First-principles data

According to r2SCAN+rVV10, a Sb substitutional on S (Sb_S) in NbMo3SSe7 in P3m1 (1 in 4) has a density of states N(E) averaged over approximately EF ± 0.4 eV of 0.287 states/eV per atom. According to HSE06, CsVAsPS7 in P1 has an average volume per atom of 27.7 Å³/atom. According to r2SCAN, SnPbSi4CGe5 in R3 has an average volume per atom of 21.4 Å³/atom. At the HSE06 level, the (001) surface of Y3Fe4Ga4 in I-43m (7.3 Å film) (remark: doubtful) shows a workfunction of 4.51 eV. According to PBEsol, MgHfSb in P4/nmm has a minimum optical phonon frequency ω_min at the Γ point (imaginary modes negative) of 92.29 cm-1. According to r2SCAN, La2Pd2Pt4Ga in C2 has an average volume per atom of 19.1 Å³/atom. At the PBEsol level, a neutral Bi vacancy in Sr4Bi2Sb in I-42d (28-atom cell, from the pure elements) shows a formation enthalpy of 0.67 eV. According to HISS, EuGa(001) surface in C2/m (15.7 Å film) has a computed band gap of 0.00 eV. According to r2SCAN, Mg3TiRh4 in P4/mmm has a lattice parameter a of 4.339 Å and a c of 6.201 Å. At the HSE06 level, YPt2In(010) surface in P2_1/m (10.9 Å film) (remark: doubtful: it includes the strain energy of another functional's geometry) shows a surface energy σ of 1.38 J/m2. At the HSE06 level, a Zn substitutional on In (Zn_In) in In2GaAsSb2 in I-4m2 (1 in 10) shows a computed HOMO-LUMO gap of 0.000 eV. According to r2SCAN, BaAs3(001) surface in P2_1/c (8.5 Å film) has a computed band gap of 0.45 eV. According to PBEsol, Ta2Ge(101) surface in I4/mcm (8.0 Å film) has a workfunction of 4.12 eV. According to HSE06, SrCo2GeP(100) surface in I4mm (7.5 Å film) has a computed band gap of 0.00 eV. According to r2SCAN, a neutral Fe vacancy in Ti4FeZn in P4/mmm (24-atom cell) has an avg. 1NN radial relaxation around the defect (+ outward, − inward) of -0.029 Å and a maximum change in position of a host atom of 0.063 Å. According to HSE06, CdZnSiGeAs4 in I-4 has a formation enthalpy of -0.22 eV atom⁻¹. At the HSE06 level, Nb2Mo2CN3(110) surface in P2/m (12.7 Å film) shows a computed band gap of 0.00 eV. According to PBEsol, AgSi2As3 in Cc has a theoretical density of 4.890 g/cm3, an average nearest-neighbour interatomic distance of 2.374 Å, a lattice parameter a of 6.832 Å, a lattice constant b of 11.98 Å, a c of 6.782 Å and a β angle of the conventional unit cell of 107.9 °. According to PBEsol, In2BiO5 in C2/c (remark: without LO-TO splitting) has a highest-frequency Γ mode without LO–TO splitting of 582 cm-1. At the r2SCAN+rVV10 level, PtAu3(110) surface in P4/mmm (8.1 Å film) shows a workfunction of 5.36 eV. According to r2SCAN+SOC, L21 VRu2Ga(110) surface (6.3 Å film) has a computed band gap of 0.00 eV. At the PBEsol+DMFT level, Mn3Sn(10-10) surface in P6_3/mmc (4.6 Å film) shows a computed band gap of 0.00 eV. At the rev-vdW-DF2 level, LaPtGa3(100) surface in I4mm (8.7 Å film) shows a density of states N(E) averaged over approximately EF ± 0.2 eV of 0.577 states/eV per atom. At the HSE06 level, a thin (10-10)-oriented layer of ordered TaW4.5Mo0.5 (about 8 Å thick ({211} on the underlying cubic axes), with Re for the outermost W) shows a workfunction of 4.46 eV.